Computed values

At the RPBE//rev-vdW-DF2 level, the reaction IrF6* → IrF5* + F* on Ir(111) precovered with 15.5 Zn per nm² (1.03 nm² cell) shows a barrier height from the adsorbed reactant to the transition state of 0.14 eV and an apparent activation energy relative to the gas-phase reactant of -1.99 eV.
According to r2SCAN+rVV10//rev-vdW-DF2, the dissociation of adsorbed H₂O into adsorbed OH and H on Rh(100) (remark: the same calculation in rev-vdW-DF2 missed its lab check) has a barrier height from the adsorbed reactant to the transition state of 0.60 eV and an apparent activation energy relative to the gas-phase reactant of -0.06 eV.
According to optB88-vdW//rev-vdW-DF2, the reaction CH3OH* → CH3O* + H* on Ru(10-15) precovered with 1.8 (EtCp) per nm² (1.69 nm² cell) (remark: the same calculation in rev-vdW-DF2 missed its lab check on clean surfaces' barriers) has a barrier height from the adsorbed reactant to the transition state of 0.52 eV and a reverse reaction barrier with respect to separately adsorbed products of 1.50 eV.
According to optB88-vdW//rev-vdW-DF2, the dissociation of adsorbed Mo(CH₂CHCHCH₂)₃ into adsorbed Mo(CH₂CHCHCH₂)₂(CH₂CHCHCH) and H on Mo(110) (remark: the same calculation in rev-vdW-DF2 missed its lab check) has a barrier height from the adsorbed reactant to the transition state of 0.23 eV and an apparent activation energy relative to the gas-phase reactant of -5.86 eV.